Simulation summary

Q: What does MACE-MPA-0 (machine-learned potential) give for RbPtO$_6$I [P312]?
A: The energy of formation is -0.9 eV per atom.

Task: estimate the OFR2 result for Mg4La2PtCu [Amm2].
Answer: energy of formation -0.4 eV per atom

Task: estimate the HISS result for a neutral Ga-on-Cu antisite (next to 7 Cu, 4 Ga and 1 Ge) in Cu4GaGe [C2/m] (24-atom cell).
Answer: density of states within about 0.4 eV of the Fermi level 0.164 states/eV per atom

Task: estimate the DFT-PBEsol result for ordered CdAs$_{1.25}$P$_{0.75}$ [P1].
Answer: energy of mixing from CdP2 and CdAs2 in the Pna21 structure 21.16 meV/atom

Task: estimate the MACE-MPA-0 (machine-learned potential) result for MgPt$_4$Pd$_4$ [I4/mmm].
Answer: bulk modulus 177 GPa

Task: estimate the DFT (r2SCAN) result for YCo$_2$AlC(100) surface [Cmcm] (5.7 Å film).
Answer: mean distance to the nearest neighbour 2.017 Å, distance between the film's outermost nuclei 3.944 Å and shortest distance between two atoms 1.696 Å

Q: What does DFT (LDA) give for Hf5Se6Te4 [Cm] (remark: doubtful: it includes the strain energy of another functional's geometry)?
A: The energy of formation is -1.1 eV per atom.

Q: What does mBJ give for an antimony atom occupying a selenium lattice site in MgBeSe$_2$ [I$\bar{4}$2d] (1 in 16)?
A: The net spin moment of the cell is 1 μB and the largest spin moment on one atom is 0.303 μB.

Q: What does DFT (r2SCAN) give for a zirconium atom occupying a calcium lattice site in CaIr$_2$Sn$_2$ [Cmme] (1 in 6)?
A: The density of states within about 0.4 eV of the Fermi level is 0.403 states/eV per atom.

Task: estimate the DFT (LDA) result for a neutral Mg interstitial in Mg2OS [Pmmn] (32-atom cell) (remark: doubtful).
Answer: net spin moment of the cell 0.000 μB

Task: estimate the r2SCAN+D3(BJ) result for tin sesquiselenide [R$\bar{3}$m].
Answer: energy of formation -0.4 eV per atom

Q: What does DFT (r2SCAN) give for Y$_6$NiSiGe [P$\bar{6}$]?
A: The calculated band gap is 0.0 eV.

Task: estimate the DFT-PBEsol result for Pt$_5$Pd [P4/mmm].
Answer: energy of formation 0.0 eV per atom

Task: estimate the HSE06+D3(BJ) result for a mercury atom occupying a gallium lattice site (site 3 of 3) in ordered In$_{0.25}$Ga$_{0.75}$Te [P6$_3$mc] (1 in 18).
Answer: calculated widest gap near the Fermi level 0.524 eV and calculated gap between filled and empty levels 0.000 eV

Q: What does r2SCAN+SOC give for Au substituting for Pd (next to 8 Pd and 4 Pt) in Pt2Pd3 [I4/mmm] (1 in 15)?
A: The density of states within about 0.4 eV of the Fermi level is 1.446 states/eV per atom.

Q: What does DFT (r2SCAN) give for Rb$_2$SrZn$_2$SeS$_3$ [Cm]?
A: The volume is 27 Å³ per atom.

Task: estimate the vdW-DF-C09 result for a rhodium atom occupying a tin lattice site in tin disulfide [I4$_1$/amd] (1 in 8) (remark: doubtful).
Answer: net spin moment of the cell 0.002 μB and largest spin moment on one atom 0.001 μB

Task: estimate the r2SCAN+SOC result for a neutral Pd-on-Ta antisite in Ta3Pd [Pm-3n] (32-atom cell, Pd-rich).
Answer: defect formation energy -0.2 eV

Task: estimate the PET-OMat-S (machine-learned potential) result for Li$_6$Ce$_2$BiAs$_3$ [Cm].
Answer: energy of formation -0.9 eV per atom

Q: What does hybrid DFT (HSE06) give for the (100) surface of Ga3Al2P5 [C2] (4.3 Å film)?
A: The calculated smallest direct gap is 1.531 eV.

Q: What does DFT (r2SCAN) give for a neutral vacant tellurium site (site 1 of 6) in Cd$_5$HgTe$_6$ [P1] (24-atom cell, from the pure elements)?
A: The defect formation energy is 2.8 eV.

Q: What does hybrid DFT (HSE06) give for PbGeTeO$_6$(11$\bar{2}$0) surface [P312] (10.2 Å film)?
A: The calculated smallest direct gap is 4.035 eV.

Q: What does MGGAC give for LaAuAs [P3m1]?
A: The density of states within about 0.4 eV of the Fermi level is 0.536 states/eV per atom.

Q: What does DFT-PBEsol give for a europium atom occupying a strontium lattice site in Ba$_3$SrPt [R$\bar{3}$m] (1 in 7)?
A: The lattice constant a is 8.771 Å, the lattice constant c is 10.73 Å, the mean distance from the doped site to its 12 nearest neighbours is 4.359 Å and the change in volume per atom is -0.237 %.